Calculations on a Ge atom (bonded to 1 Si at 2.41 Å and 2 Ge at 2.46 to 2.53 Å; 2.0 Å from the defect's centre; 4.8 Å into the Si0.5Ge0.5 from the interface) at a Ge vacancy (charge -1; spin moment 1 μB; 3.5 Å into the Si0.5Ge0.5 from the interface) in a stack of Si0.5Ge0.5 grown pseudomorphically on Si(001) with HSE06 ΔSCF (remark: atoms' shifts narrowly missed their lab check; one small model of the interface; the mean of any spin-split line) yield a Ge 2p XPS chemical shift relative to the average binding energy inside defect-free Si0.5Ge0.5 of -0.75 eV.